Calculated properties

compound	symmetry	system	functional	remark	result
bare Ge(100), with buckled dimers (p(2×2))	-	reaction SiH2Cl2 → SiH2Cl* + Cl* (dissociative adsorption), 1.28 nm² cell	HSE06-D3(BJ)//r2SCAN+rVV10	r2SCAN+rVV10 missed its lab check on barriers; a barrierless path may exist	transition-state energy relative to the adsorbed state 0.24 eV; ΔE‡ measured from the infinitely separated reactants -0.35 eV; barrier for the reverse reaction 1.18 eV; overall kinetic barrier (largest cumulative energy climb between any state and a later one) 0.24 eV
hydroxylated α-cristobalite SiO<sub>2</sub>(101) (single silanols, 4.9 OH/nm²)	-	band of the Si-O stretch of O bonded to Ge and Si (mixed with the Ge-O stretch of O bonded to Ge and Si; one mode per cell) at the reacting site after the step Ge-O-H* + Hf(NMe2)4 → Ge-O-Hf(NMe2)3* + HNMe2 (earlier: GeCl4 binds at O-H and loses Cl as HCl, then H2O replaces the grafted group's Cl with OH, releasing HCl (three times)), in-plane cell area of 1.6 nm²	rev-vdW-DF2	the product may have lower forms	average length of the bonds undergoing the stretching vibration 1.615 angstrom
reaction Ir(C2H4)2(acac)* → Ir(C2H4)(acac)* + C2H4* on Ir(211) precovered with 7.7 CO per nm²	-	1.82 nm² cell, acac: acetylacetonate	RPBE//rev-vdW-DF2	DFT didn't follow the whole path; the reactant is unbound in this method, so this means little	barrier height from the adsorbed reactant to the transition state 1.64 eV
amorphous indium gallium oxide with an atomic In:Ga ratio of 3:1	-	O atom (bonded to 4 In; 3.37 Å from the defect) at an O vacancy holding two H (charge 0; as two H on metals; the missing O was bonded to 3 In and 1 Ga; nearest metals Ga at 2.1 Å, In at 2.2 Å, In at 2.2 Å, In at 2.3 Å and In at 3.6 Å)	HSE06 on r2SCAN geometries	such values missed their lab check; a learned potential made the glass	C_Q(¹⁷O) -1.96 MHz
the reaction Al(acac)(CH3)2* → Al(acac)(CH3)* + CH3* on Rh(100)	-	acac: acetylacetonate	harmonic transition-state theory on r2SCAN+rVV10//rev-vdW-DF2	the same calculation in rev-vdW-DF2 missed its lab check on barriers	log10 of the forward rate coefficient in s⁻¹ at 200 °C 12.6; log10 of the forward rate coefficient in s⁻¹ at 300 °C 12.5; log10 of the forward rate coefficient in s⁻¹ at 400 °C 12.5; log10 of the reverse rate constant in s⁻¹ at 300 °C, per site at unit coverages 5.8; log10 of the reactive sticking probability at 300 °C 0.0
O_i in a-In-Ga-O (In:Ga = 1:5)	-	site whose q = 0 relaxed structure is a peroxide, cation distances 2.00 Å (Ga) and 2.02 Å (Ga) for one O, 1.86 Å (Ga) and 2.52 Å (In) for the other	HISS	a learned potential made the glass; not checked against measurements, and a related check on crystals missed; a single hole may be bound too weakly; one site in one model; includes a lasting rearrangement of the glass	(-/2-) defect level above the top of the valence band 1.78 eV
In<sub>2</sub>O<sub>3</sub> (amorphous)	-	O atom (bonded to 3 In; to 4 In without the defect; 2.86 Å from the defect) at an O vacancy holding two H (charge 0; as two H on metals; the missing O was bonded to 4 In; nearest metals In at 2.1 Å, In at 2.2 Å, In at 2.4 Å, In at 2.9 Å and In at 3.9 Å)	r2SCAN	not checked against measurements; a learned potential made the glass; with the core hole its sign may differ	initial-state contribution to the O 1s binding energy shift from the average over O atoms in the defect-free film -0.37 eV; change in the atom's initial-state O 1s binding energy on introducing the defect -0.11 eV
monoclinic HfO<sub>2</sub>	P2<sub>1</sub>/c, no. 14	tungsten–barium complex (W<sub>Hf</sub>–Ba<sub>Hf</sub>), most stable configuration of each charge state	DD-r2SCAN	not checked against measurements	lowest eigenvalue of the elastic dipole tensor in charge state 0 (positive for lattice expansion) 11.2 eV; middle principal value of the elastic dipole tensor P<sub>ij</sub> at q = 0 (positive = expands the crystal) 22.8 eV; highest principal component of the elastic dipole tensor, P<sub>max</sub> (charge state 0, positive for expansion of the host) 34.1 eV
reaction Hf(CH3O)(MeCp)2(NH)* → Hf(MeCp)2(NH)* + CH3O* on Hf/N-terminated HfN(100)	-	-	harmonic transition-state theory on RPBE//rev-vdW-DF2	an adsorbate's ring lies on the surface, and has nearly left its metal; the barrier may be too low, as DFT didn't follow the whole path	log10 of the reverse rate constant in s⁻¹ at 300 °C, per site at unit coverages 3.8
Ni	Fm-3m, no. 225	interstitial boron diffusion, ferromagnetic, B<sub>2</sub>H<sub>6</sub> and H<sub>2</sub> partial pressures of 1 bar each, assuming a dilute solution and no compound formation	PBEsol + harmonic transition-state theory on rescaled RPBE geometries and vibrations	the same calculation in RPBE missed its lab check on diffusivities; beyond the dilute limit, so only a formal value	log10 P (permeability in atoms/m/s, T = 100 °C) 7.6; log10 P (permeability in atoms/m/s, T = 400 °C) 16.9; log10 P (permeability in atoms/m/s, T = 800 °C) 21.3
amorphous 2:3:1 indium-gallium-zinc oxide	-	Zn atom (bonded to 4 O; 3.57 Å from the defect) at an O vacancy holding two H (charge +2; as one H on metal and a hydroxyl; the missing O was bonded to 1 In and 2 Ga; nearest metals Ga at 1.9 Å, In at 1.9 Å, Ga at 3.1 Å, Ga at 3.2 Å and Ga at 3.6 Å)	HSE06 on r2SCAN geometries	such values missed their lab check; a learned potential made the glass; includes a lasting rearrangement of the glass	⁶⁷Zn quadrupolar coupling constant C_Q 21.2 MHz
hydroxylated hexagonal La2O3(0001), with 10.0 OH per nm²	-	C atom (in C7H11NZr; bonded to H, 2 C and Zr; one of 5 alike) of the adsorbed product of the step O-H* + O-Zr(C5H5)(NMe2)2* → (O)2Zr(C5H5)(NMe2)* + HNMe2 (earlier: ZrCp(NMe2)3 binds at O-H and loses NMe2 as HNMe2), coverage 0.83 per nm²	r2SCAN+rVV10	one of several forms of this termination; the surface is metastable, as it has a lower form; the product may have lower forms	C-H bond distance 1.08 angstrom; carbon–carbon bond length 1.41 angstrom; C-Zr bond distance 2.65 angstrom; perpendicular height above the outermost heavy atom of the adsorbate-free substrate 3.5 angstrom
gaseous MoCl4(NMe2)	-	name: tetrachloro(dimethylamido)molybdenum	binary-encounter-Bethe (BEB) theory on G0W0 levels//ωB97X-D3(BJ)	not checked against measurements	total ionization cross section at an incident electron energy of 70 eV 27.5 Å²; total ionization cross section at an incident electron energy of 100 eV 26.4 Å²; total ionization cross section at an incident electron energy of 200 eV 20.6 Å²; total ionization cross section at an incident electron energy of 500 eV 11.9 Å²; total ionization cross section at an incident electron energy of 1000 eV 7.15 Å²
a-InGaZnO<sub>4</sub> cooled at a rate of 3 × 10¹² K/s	-	Ga atom (neighbours O at 1.79, 1.84 and 1.84 Å; nearest metal Ga at 3.01 Å; 2.02 Å from the defect) with the most spin in its sphere at an O vacancy holding one H (charge 0; as H on metal; the missing O was bonded to 1 In, 1 Ga and 2 Zn; nearest metals Ga at 2.0 Å, In at 2.1 Å, Zn at 2.1 Å, Ga at 2.9 Å and Zn at 3.3 Å)	r2SCAN	not checked against measurements; a learned potential made the glass; this method's Ga and In couplings were 30 to 70% too small in two measured radicals; the isotropic part lacks core polarization; this form is never the stable one in HSE06	⁶⁹Ga isotropic hyperfine coupling constant 1235 MHz; smallest-magnitude ⁶⁹Ga A-tensor principal value 1175 MHz; principal ⁶⁹Ga HFCC (middle in magnitude) 1176 MHz; largest-magnitude ⁶⁹Ga A-tensor principal component 1354 MHz
reaction Ni(Me-amd)2* → Ni(Me-amd)* + Me-amd* on Ni/Si-terminated NiSi(111) precovered with 1.3 Me-amd per nm²	-	1.54 nm² cell, Me-amd: N,N'-dimethylacetamidinate	optB88-vdW//rev-vdW-DF2	the same calculation in rev-vdW-DF2 missed its lab check on clean surfaces' barriers; the surface itself rearranges	barrier height from the adsorbed reactant to the transition state 0.55 eV; apparent activation barrier, referenced to the gas-phase reactant -3.87 eV; ΔE<sub>TS</sub> relative to the clean surface (gas-phase reference for both) 0.88 eV
silicon (100) surface in the 2×1 reconstruction with one hydrogen atom at each end of every dimer	-	etch step (*Si)2(*SiH)SiF + HF(g) → (*Si)(*SiH)SiF2 + *SiH (HF breaking the Si-Si back bond; doped with P; P in place of a subsurface Si, two bonds from the site), simulation cell of 1.18 nm²	transition-state theory on RPBE//r2SCAN+rVV10	r2SCAN+rVV10 missed its lab check on barriers; a state is metallic, and so sensitive to the k-mesh; for very heavy doping, and the dopant's effect is uncertain by about 0.1 eV	log10 of the forward rate per vacant site (s⁻¹) from the gas at a reactant partial pressure of 1 Torr and 25 °C -21.6; log10 of the forward rate per vacant site (s⁻¹) from the gas at a reactant partial pressure of 1 Torr and 250 °C -10.9; log10 of the forward rate per vacant site (s⁻¹) from the gas at a reactant partial pressure of 1 Torr and 600 °C -5.1
rock-salt TaC	-	vacancy–tungsten complex (V<sub>Ta</sub>–W<sub>Ta</sub>), minimum-energy geometry along the jump path	RPBE	a rival form or path lies close; not checked against measurements	relaxation volume ΔV<sub>rel</sub> -4.1 Å3
amorphous In-Ga-Zn oxide (In:Ga:Zn = 2:1:3)	-	In atom (bonded to 6 O; 2.52 Å from the defect) at interstitial H (charge -1; as a hydroxyl; nearest metals Zn at 2.5 Å, In at 2.5 Å, Zn at 2.5 Å, Zn at 2.6 Å and In at 2.7 Å)	r2SCAN	such values missed their lab check, which had only other elements; a learned potential made the glass; it may ionize in a larger cell; metals trap two of the electrons, and in HSE06 such forms are almost never as stable as charge +1	C_Q(¹¹⁵In) 116 MHz; quadrupolar asymmetry 0.27
bare InP(110)	-	reaction Zn(CH3)2(g) → ZnCH3* + CH3* (dissociative adsorption; ZnCH3 goes to the P atom and CH3 to the In atom) at two top atoms that face each other across a trough (bare In and bare P), A = 1.47 nm² per surface cell	ωB97M-V//r2SCAN+rVV10	not checked against measurements	energy of adsorption before reaction, with negative values for bound states -0.96 eV; reaction energy from separated reactants to product -0.86 eV
pristine Ru(0001)	-	band of the antisymmetric C-H stretch of CH3 bonded to three Ru (2 modes per cell) at the reacting site after the step NMe2* → NMe* + CH3* (earlier: NMe2 is adsorbed alone), in-plane cell area of 1.0 nm²	r2SCAN+rVV10	such values missed their lab check in r2SCAN+rVV10; the product may have lower forms	intensity-weighted mean harmonic frequency 2843 cm-1; anharmonic wavenumber ν̃_anh (Morse approximation) 2697 cm-1; harmonic wavenumber with deuterium substituted for hydrogen 2098 cm-1
α-Al<sub>2</sub>O<sub>3</sub>	-	hydrogen–magnesium complex (H<sub>i</sub>–Mg<sub>Al</sub>), spin-polarized, total moment 0 μB at charge state 0 and 1 μB at charge state -1, not the lowest-energy structure but a metastable one at charge state 0	r2SCAN	one charge is never the lowest (negative U); other motions may carry the capture; one vibration describes it poorly; from an extrapolated curve; such barriers missed their lab check, and real ones can be far lower	E<sub>b</sub> (Marcus), hole capture, q = -1 0.11 eV
thermal ALD of NiAl on Al/Ni-terminated NiAl(110) from Ni(dmap)2, then AlH(CH3)2	-	doses: 10 Pa for 2 s then 100 Pa for 10 s, with 5 s purges, dmap: 1-dimethylamino-2-propoxide	a mean-field microkinetic model on optB88-vdW//rev-vdW-DF2 (worse than guessing on published processes)	this model missed its lab check; growth from the precursor alone may be false; the model has no sink for the precursor's carbon, so any that stays limits growth; saturation is unsure, as dense layers rebuild the surface; self-limited growth, off the film's composition, with solid C favoured; not yet steady	net number of Al atoms deposited per unit area per cycle at 100 °C 0.00 atoms/nm²; net number of Ni atoms deposited per unit area per cycle at 100 °C 0.64 atoms/nm²
Nb	Im-3m	Ar on Nb's site at the 1/2⟨111⟩ edge dislocation, Burgers vector 1/2⟨111⟩, line along ⟨112⟩, glide plane (110), one defect per 8.0 Å of line	r2SCAN on PBEsol geometries	this method missed its lab check in other metals	binding energy to the dislocation (positive = attractive) 1.12 eV
amorphous 1:1:2 indium-gallium-zinc oxide	-	Zn atom (bonded to 4 O; 3.07 Å from the defect) at interstitial H (charge +1; as a hydroxyl; nearest metals Zn at 2.3 Å, Zn at 2.4 Å, Ga at 2.8 Å, Zn at 3.1 Å and Ga at 3.2 Å)	r2SCAN	not checked against measurements; a learned potential made the glass; without the cell's charged background, about 0.2 eV higher per unit of positive charge; with the core hole its sign may differ	initial-state contribution to the Zn 1s binding energy shift from the average over Zn atoms in the defect-free film 0.40 eV; change in the atom's initial-state Zn 1s binding energy on introducing the defect 0.11 eV
H-covered Si<sub>0.5</sub>Ge<sub>0.5</sub>(100) surface (2×1, 1 H on each dimer atom)	-	etch step H(g) → H (on the site's neighbour Si), with the surface's Ge-Si parted (the first reaction of H• near the Si-Si back bond of (*GeH)(*Si)2SiH), near the site: one Si that starts bonded to Si at 2.35, Ge at 2.38, Ge at 2.40 and Ge at 2.41 Å, 1.22 nm² cell	HSE06-D3(BJ)//r2SCAN+rVV10 with a ωB97M-V cluster correction	not checked against measurements; one random arrangement of the alloy	product energy relative to the separated reactants -1.15 eV
amorphous phase of HfAl<sub>2</sub>O<sub>5</sub>	-	reaction Hf-O + NH3 → Hf-NH2 + H-O of one molecule with one Hf-O bond, reactant state with adjacent molecule, typical Hf–O bond 2.12 Å, attacked Hf with 6 O, leaving O bonded to 2 Al and 1 Hf, angles to the bond 117° and 132°	r2SCAN+rVV10	a learned potential made the glass; other bonds change too	Bader atomic charge Q of the attacked hafnium centre 2.67 e; Bader charge on the leaving O atom -1.56 e; Bader charge q of the N from the incoming molecule -1.42 e; q<sub>Bader</sub>(transferred H) 0.44 e
wurtzite BeO	P63mc	B on Be's site next to Li on Be's site, in its lowest form at each charge	HSEsol	the pair may not be bound; not checked against measurements	lowest diagonal component of the elastic dipole tensor in its principal axes, for charge state -2 and a Fermi level at the valence band edge (positive if it swells the crystal) 3.6 eV; elastic dipole tensor, middle principal component, q = -2, E<sub>F</sub> at VBM, positive if the defect expands the lattice 16.2 eV; maximum eigenvalue of the elastic dipole tensor P<sub>ij</sub> for q = -2 and E<sub>F</sub> = E<sub>VBM</sub> (positive = expansive) 27.1 eV
C-on-Si substitutional center near the interface of SiO<sub>2</sub> with the polar basal planes of 4H-SiC	-	1.3 Å deep in a-SiO<sub>2</sub> on C-face 4H-SiC (000-1), interface 2, 4 O neighbours	TASK	one site in one model; the same calculation in HSE06 missed its lab check	effective correlation energy U_eff at charge state +1 0.21 eV
amorphous gallium zinc oxide with an atomic Ga:Zn ratio of 2:1	-	Zn atom (bonded to 5 O; to 6 O without the defect; 3.86 Å from the defect) at an O vacancy (charge +2; the missing O was bonded to 2 Ga and 2 Zn; nearest metals Ga at 2.1 Å, Ga at 2.3 Å, Zn at 2.4 Å, Zn at 2.7 Å and Ga at 3.6 Å)	HSE06 on r2SCAN geometries	such values missed their lab check; a learned potential made the glass	⁶⁷Zn quadrupolar coupling constant C_Q 20.9 MHz
thermal ALD of W on W(110) from WH2Cp2, then O2, then H2	-	doses: 10 Pa for 2 s then 100 Pa for 10 s then 100 Pa for 10 s, with 5 s purges	a mean-field microkinetic model on r2SCAN+rVV10//rev-vdW-DF2 (worse than guessing on published processes)	this model missed its lab check; the precursor already loosens a ligand as it lands; the model has no sink for the precursor's carbon, so any that stays limits growth; saturation is unsure, as dense layers rebuild the surface	T<sub>low</sub> of the atomic layer deposition window, scanned from 50 to 400 °C 375 °C
amorphous phase of MgSiO<sub>3</sub>	-	one Ar atom, at one cell's bottleneck, in a ring of 5 Mg, 2 Si and 7 O atoms, centred 1.27 Å from the nearest atom of the undisturbed glass, closest contact Ar to O 2.48 Å	r2SCAN+rVV10	a learned potential made the glass; bonds of the glass change	jump length across the barrier 6.6 angstrom; maximum net host-atom displacement Δr<sub>max</sub> for the jump 0.8 angstrom; activation energy for that single hop out of the shallower well (coarser computational settings) 1.57 eV; migration energy E<sub>m</sub> for that individual jump from its deeper side, computed with coarser settings 2.41 eV
amorphous indium zinc oxide with an atomic In:Zn ratio of 1:1	-	O atom (bonded to 3 In and 1 Zn; 3.81 Å from the defect) at interstitial H (charge -1; as H on metal; nearest metals In at 1.9 Å, In at 2.0 Å, In at 2.6 Å, In at 3.2 Å and In at 3.5 Å)	HSE06 on r2SCAN geometries	such values missed their lab check; a learned potential made the glass; usually not the lowest form at this charge	C_Q(¹⁷O) 3.25 MHz